## CsN3O6Zr6 (P-31m, #162)
r2SCAN meta-GGA results
magnetic moment: 0.00 μB per atom

## As2Ca4Cd2Se3 (P-3m1, #164)
r²SCAN+rVV10 results
density: 4.66 g/cm³
energy above competing phases: 12 meV/atom
cohesive energy: 3.94 eV/atom

## Cd3Zn4Al4Se12 (P1)
r2SCAN meta-GGA results
formation energy: -0.85 eV per atom

## (100)-oriented Al2Nb3Ni6 surface (Im-3m, #229), no spin
r2SCAN meta-GGA results
surface energy: 2.50 J/m²

## BiLaOSe2 (P4/nmm, #129)
HSE06 with spin-orbit coupling results
calculated band gap: 0.48 eV

## B8ErHo (Cmmm, #65)
r²SCAN+rVV10 results
shear modulus: 150 GPa
Young's modulus: 355 GPa

## Al2CuNiTa2 (C2/m, #12)
r²SCAN, from the Fermi surface results
mean plasma frequency: 3.43 eV

## BaBeFLaO3 (P-6m2, #187)
r²SCAN+rVV10 results
magnetic moment: 0.00 μB per atom

## CoSeTe (P21/c, #14)
r2SCAN meta-GGA results
formation energy: -0.24 eV per atom

## (131)-oriented N5OZr6 surface (C2/m, #12)
the study of adsorption in HSE06+D4 (starting from r²SCAN's structures) results
adsorption energy of CO by HSE06+D4: -1.34 eV

## Sr2CoBON (P4/nmm)
r²SCAN+rVV10 results
remark: the magnetic order is undecided
largest atomic moment: 1.40 μB
magnetisation: 0.13 T
size of the spin polarisation at Fermi level: 100 %
lead of parallel spins over the best other order: -0.1 meV per magnetic atom

## Ca12NaSbSn4Te18 (P4mm, #99)
r2SCAN meta-GGA results
density: 4.81 g/cm³
energy above competing phases: 21 meV/atom
cohesive energy: 3.67 eV/atom